Within r2SCAN, W3Lu2Ba6O18 (space group R-3m, rhombohedral) is found to have a shortest W–O distance of 1.84 Å, a shortest Lu–O distance of 2.14 Å and a shortest Ba–O distance of 2.73 Å.